DFT results

one Ne atom on free-standing monolayer 1H-MoS2 with a vacancy of one Mo and three of its S neighbours (cut from the upper face)
functional: rev-vdW-DF2 on r2SCAN+rVV10 geometries
remark: r2SCAN+rVV10 missed its lab check on the few such cases measured; the defect has reconstructed, with an atom moved to another site; partly strain, at r2SCAN+rVV10's lattice constant
permeation TS energy (gas-phase reference): 2.76 eV
permeation barrier measured from the upper-side physisorbed state: 2.81 eV

one H2 molecule on free-standing graphene with a divacancy rebuilt as three pentagons and three heptagons
functional: rev-vdW-DF2 on r2SCAN+rVV10 geometries
remark: r2SCAN+rVV10 missed its lab check on the few such cases measured; one such state, which may not be the lowest
dissociative adsorption energy E_ads,diss, referenced to the gas-phase molecule: -0.18 eV

one CO molecule on free-standing monolayer H-phase MoS2 with a seven-atom vacancy of one Mo and its six S neighbours
functional: rev-vdW-DF2 on r2SCAN+rVV10 geometries
remark: r2SCAN+rVV10 missed its lab check on the few such cases measured; the empty opening is metastable; one such state, which may not be the lowest
chemisorbed-state energy referenced to the gas phase: -2.68 eV